{"compound": "added Ir atom in a-Y2O3", "system": "charge state q = +2, electron chemical potential at midgap, average over the cells' most stable sites", "method": "r²SCAN+rVV10 on r²SCAN geometries", "remark": "not checked against measurements; a learned potential made the glass; the glass settled further in some cells", "solution energy (against bulk Ir) [eV]": 1.86, "solution energy (against a free Ir atom) [eV]": -5.71}
{"compound": "Ti5Si3", "space_group": "P63/mcm, #193", "system": "F bound to the Ti vacancy, most stable inequivalent Ti site, F coordinated by 5 Ti, vacancy formation included, μ_F from F2 gas, μ_Ti from elemental Ti", "method": "r²SCAN+rVV10 on rescaled r²SCAN geometries", "remark": "not checked against measurements; a site further from the vacancy may bind it more", "solution energy (without zero-point energy) [eV]": -1.27, "solution energy (with zero-point energy from r2SCAN) [eV]": -1.26}
{"compound": "Ta5N6", "space_group": "P63/mcm, #193", "system": "Co_i defect", "method": "optB86b-vdW on r²SCAN geometries", "remark": "not checked against measurements", "solution energy (against bulk Co) [eV]": 2.63}
{"compound": "NbB2", "space_group": "P6/mmm, #191", "system": "H_i defect, lowest-energy site, H coordinated by 1 B, relative to gas-phase H2", "method": "r²SCAN+rVV10 on rescaled r²SCAN geometries", "remark": "not checked against measurements; the real crystal is probably full of vacancies, unlike this ideal one", "solution energy (without zero-point energy) [eV]": 2.33, "solution energy (with zero-point energy from r2SCAN) [eV]": 2.43}
{"compound": "TiB2", "space_group": "P6/mmm, #191", "system": "Fe_B defect, chemical potentials bounded by the elemental phases or spontaneous vacancy formation, competing compounds not considered", "method": "r2SCAN meta-GGA", "remark": "not checked against measurements; may not be converged with the cell's size", "solution energy (Ti-rich, Fe from bulk Fe) [eV]": 3.60, "solution energy (B-rich, Fe from bulk Fe) [eV]": 5.29}
{"compound": "W2C", "space_group": "P-31m, #162", "system": "Au_C defect, energetically preferred site among the inequivalent ones", "method": "RPBE on r²SCAN geometries", "remark": "not checked against measurements", "solution energy (against bulk Au and diamond) [eV]": 5.99}
{"compound": "RhSi", "space_group": "Pnma", "system": "interstitial Na", "method": "PBEsol on r²SCAN geometries", "remark": "not checked against measurements; it pushes an atom of Si off its site", "solution energy (against bulk Na) [eV]": 4.66}
{"compound": "Ta2N", "space_group": "P-31m", "system": "C trapped at a vacancy of N, the lowest of the inequivalent N sites, C next to 6 Ta, including the vacancy's formation, C taken from CH4 with release of H2, removed N referred to the pure element", "method": "RPBE on rescaled r²SCAN geometries", "remark": "not checked against measurements", "solution energy (without zero-point energy) [eV]": 1.69, "solution energy (with zero-point energy from r2SCAN) [eV]": 1.17}